According to r²SCAN, Ti4V3Mn5 (space group Amm2, no. 38) has an E_form of -0.1 eV/atom.
According to r²SCAN, CaPd4Au3 (space group Pmma, no. 51) has an E_form of -0.4 eV/atom.